Computed values

reaction MoCl5(g) + 9 SiH2I2(g) → MoSi2(s) + 9/2 SiI4(g) + 5/2 SiCl2(g) + 9 H2(g) / CCSD(T) with measured sublimation enthalpies and rev-vdW-DF2's formation energy of the solid / ΔH_rxn(298 K): -2.92 eV
reaction Ti(N(CH3)2)2Cl2(g) + 3 SiH3Cl(g) → TiSi2(s) + 2 CH3NCH2(g) + SiCl2(g) + 4 H2(g) + 3 HCl(g) / ωB97M(2) with measured sublimation enthalpies and rev-vdW-DF2's formation energy of the solid (remark: the same calculation in ωB97M-V missed its lab check) / ΔH_rxn(298 K): 5.62 eV
reaction Ti(C6H6)2(g) + SiH3N(CH3)2(g) → TiSi(s) + 2 C6H6(g) + CH3NCH2(g) + 2 H2(g) / ωB97M(2) with measured sublimation enthalpies and rev-vdW-DF2's formation energy of the solid (remark: the same calculation in ωB97M-V missed its lab check) / ΔH_rxn(298 K): -0.34 eV
reaction 2 Ni(PF3)4(g) + 27 AlH3(N(CH3)3)(g) → Ni2Al3(s) + 24 AlF(g) + 27 N(CH3)3(g) + 57/2 H2(g) + 8 PH3(g) / CCSD(T) with measured sublimation enthalpies and rev-vdW-DF2's formation energy of the solid / ΔH_rxn(298 K): 16.65 eV
reaction NiCp(NO)(g) + 23/2 O3(g) → Ni(s) + 5 CO2(g) + 1/2 N2(g) + 23/2 O2(g) + 5/2 H2O(g) / CCSD(T) with measured sublimation enthalpies / ΔH_rxn(298 K): -45.98 eV
reaction Co(Me-amd)2(g) + 1/2 (CH3)2NNH2(g) → Co(s) + 9/2 C2H4(g) + 11/6 N2(g) + 4/3 NH3(g), Me-amd: N,N'-dimethylacetamidinate / ωB97M(2) with measured sublimation enthalpies (remark: the same calculation in ωB97M-V missed its lab check) / ΔH_rxn(298 K): 0.17 eV
reaction Ru(C6H6)(tmm)(g) + 4 CH3CH(CH3)OH(g) → Ru(s) + 4 CH3C(CH2)OH(g) + 5 C2H4(g), tmm: trimethylenemethane / CCSD(T) with measured sublimation enthalpies / ΔH_rxn(298 K): 4.16 eV
overall reaction W(CO)₆(g) + (18/5) CH₃CH(CH₃)OH(g) → W(s) + (24/5) CH₃C(CH₃)O(g) + (12/5) CO₂(g) / ωB97M(2) with measured sublimation enthalpies (remark: the same calculation in ωB97M-V missed its lab check) / ΔH_rxn(298 K): -0.13 eV
reaction 1/2 [Cu(Me-amd)]2(g) + 7/6 [AlI3]2(g) + 7/2 H2(g) → CuAl2(s) + 1/3 AlH2(Me-amd)(g) + 2/3 CH3CHNCH3(g) + 2/3 HCN(g) + 7 HI(g), Me-amd: N,N'-dimethylacetamidinate / ωB97M(2) with measured sublimation enthalpies and rev-vdW-DF2's formation energy of the solid (remark: the same calculation in ωB97M-V missed its lab check) / ΔH_rxn(298 K): 8.05 eV
the reaction Ni(dmap)2(g) + 2 SiH3N(CH3)2(g) → NiSi2(s) + Hdmap(g) + CH3N(CH3)CH2C(CH3)O(g) + 2 HN(CH3)2(g) + 2 H2(g), Hdmap: 1-dimethylamino-2-propanol, dmap: 1-dimethylamino-2-propoxide / ωB97M(2) with measured sublimation enthalpies and rev-vdW-DF2's formation energy of the solid (remark: the same calculation in ωB97M-V missed its lab check) / ΔH_rxn(298 K): 0.14 eV
reaction Rh(MeCp)(chd)(g) + 3/2 O3(g) → Rh(s) + cyclo[C(CH2)CHCHCHCH](g) + C6H6(g) + 3/2 O2(g) + 3/2 H2O(g), chd: 1,3-cyclohexadiene / CCSD(T) with measured sublimation enthalpies / ΔH_rxn(298 K): -5.05 eV
Ti(CH₃)Cl₃/SiH₂Cl₂ process 5 Ti(CH₃)Cl₃ (gas) + 24 SiH₂Cl₂ (gas) -> Ti₅Si₃ (solid) + 21 SiHCl₃ (gas) + 11 H₂ (gas) + 5 CH₄ (gas) / ωB97M-V with measured sublimation enthalpies and rev-vdW-DF2's formation energy of the solid (remark: this method missed its lab check) / ΔH_rxn(298 K): -9.12 eV
the reaction Mo(PhMe)2(g) + 20/3 (CH3)2NNH2(g) → Mo(s) + 20/3 CH3NCH2(g) + 20/3 HCN(g) + 22/3 CH4(g) / ωB97M-V with measured sublimation enthalpies (remark: this method missed its lab check) / ΔH_rxn(298 K): 1.23 eV
the reaction 1/2 [CoCl2]2(g) + 5/3 SiH3N(CH3)2(g) → CoSi(s) + 2/3 SiCl3N(CH3)2(g) + CH3NCH2(g) + 3 H2(g) / ωB97M(2) with measured sublimation enthalpies and rev-vdW-DF2's formation energy of the solid (remark: the same calculation in ωB97M-V missed its lab check) / ΔH_rxn(298 K): -1.94 eV
reaction PtF6(g) + 3 SiH3CH3(g) → PtSi(s) + 2 SiF3CH3(g) + 9/2 H2(g) + CH3(g) / CCSD(T) with measured sublimation enthalpies and rev-vdW-DF2's formation energy of the solid / ΔH_rxn(298 K): -19.71 eV
reaction Ti(CH3CH(CH3)O)4(g) → Ti(s) + 4 C2H2(g) + 4 CO(g) + 10 H2(g) / ωB97M-V with measured sublimation enthalpies (remark: this method missed its lab check) / ΔH_rxn(298 K): 20.74 eV
reaction 3 Al(CH3CH(CH2)CH3)3(g) + Ni(CO)4(g) → NiAl3(s) + 9 CH3C(CH2)CH3(g) + 4 CO(g) + 9/2 H2(g) / CCSD(T) with measured sublimation enthalpies and rev-vdW-DF2's formation energy of the solid / ΔH_rxn(298 K): 5.86 eV
the reaction Co(acac)3(g) + 2 SiH4(g) → CoSi2(s) + 9/2 C2H2(g) + 6 CO(g) + 10 H2(g), acac: acetylacetonate / ωB97M(2) with measured sublimation enthalpies and rev-vdW-DF2's formation energy of the solid (remark: the same calculation in ωB97M-V missed its lab check) / ΔH_rxn(298 K): 15.12 eV
reaction 1/2 [Cu(Me-amd)]2(g) + 1/2 CH3CH2OH(g) → Cu(s) + HMe-amd(g) + 1/2 CH3CHO(g), HMe-amd: N,N'-dimethylacetamidine, Me-amd: N,N'-dimethylacetamidinate / ωB97M-V with measured sublimation enthalpies (remark: this method missed its lab check) / ΔH_rxn(298 K): -0.28 eV
reaction Sc(MeCp)3(g) + SiH3CH3(g) → ScSi(s) + 3 cyclo[C(CH2)CHCHCHCH](g) + 5/2 H2(g) + CH4(g) / ωB97M(2) with measured sublimation enthalpies and rev-vdW-DF2's formation energy of the solid (remark: the same calculation in ωB97M-V missed its lab check) / ΔH_rxn(298 K): 5.25 eV
reaction AlH3(N(CH3)3)(g) + 1/2 [NiCl2]2(g) → NiAl(s) + N(CH3)3(g) + 1/2 H2(g) + 2 HCl(g) / ωB97M-V with measured sublimation enthalpies and rev-vdW-DF2's formation energy of the solid (remark: this method missed its lab check) / ΔH_rxn(298 K): -1.71 eV
reaction Co(tmeda)Cl2(g) + 5/2 Al(CH3)2Cl(g) → CoAl(s) + 3/2 AlCl3(g) + 9/2 C2H2(g) + 2 HCN(g) + 10 H2(g), tmeda: tetramethylethylenediamine / ωB97M-V with measured sublimation enthalpies and rev-vdW-DF2's formation energy of the solid (remark: this method missed its lab check) / ΔH_rxn(298 K): 14.20 eV
the reaction 3/2 Ti(N(CH3)2)2Cl2(g) + 5 Al(C2H5)3(g) → TiAl(s) + 3 Al(N(CH3)2)(C2H5)2(g) + Al(C2H5)2Cl(g) + 1/2 TiCl4(g) + 7/2 C2H4(g) + 7/2 C2H6(g) / ωB97M-V with measured sublimation enthalpies and rev-vdW-DF2's formation energy of the solid (remark: this method missed its lab check) / ΔH_rxn(298 K): -0.24 eV
reaction 13/2 [Al(N(CH3)2)3]2(g) + 12 Ti(CH3)Cl3(g) → Ti3Al(s) + 12 Al(N(CH3)2)2(CH3)(g) + 9 TiCl4(g) + 15 CH3NCH2(g) + 15/2 H2(g) / ωB97M-V with measured sublimation enthalpies and rev-vdW-DF2's formation energy of the solid (remark: this method missed its lab check) / ΔH_rxn(298 K): 32.06 eV
MoF₆/SiH₃CH₃ process 5 MoF₆ (gas) + 13 SiH₃CH₃ (gas) -> Mo₅Si₃ (solid) + 10 SiF₃CH₃ (gas) + 18 H₂ (gas) + 3 CH₄ (gas) / CCSD(T) with measured sublimation enthalpies and rev-vdW-DF2's formation energy of the solid / ΔH_rxn(298 K): -53.10 eV
reaction Ti(N(CH3)2)4(g) + 3 AlH3(N(CH3)3)(g) → Al3Ti(s) + 3 N(CH3)3(g) + 4 CH3NCH2(g) + 13/2 H2(g) / CCSD(T) with measured sublimation enthalpies and rev-vdW-DF2's formation energy of the solid / ΔH_rxn(298 K): 4.71 eV
the reaction Pt(CH3)2(cod)(g) + 10 NH3(g) → Pt(s) + 10 HCN(g) + 19 H2(g), cod: 1,5-cyclooctadiene / ωB97M-V with measured sublimation enthalpies (remark: this method missed its lab check) / ΔH_rxn(298 K): 18.18 eV
the reaction Ni(Me-amd)2(g) + 2 SiH2I2(g) → NiSi(s) + 2 CH3NC(CH3)NCH2(g) + SiI4(g) + 3 H2(g), Me-amd: N,N'-dimethylacetamidinate / ωB97M-V with measured sublimation enthalpies and rev-vdW-DF2's formation energy of the solid (remark: this method missed its lab check) / ΔH_rxn(298 K): 0.25 eV
reaction Ir(hfac)(CO)2(g) + 9/2 CH3CH2OH(g) → Ir(s) + 9/2 CH3CHO(g) + 3/2 C2H2(g) + 4 CO(g) + 1/2 H2(g) + 6 HF(g), hfac: hexafluoroacetylacetonate / CCSD(T) with measured sublimation enthalpies / ΔH_rxn(298 K): 4.85 eV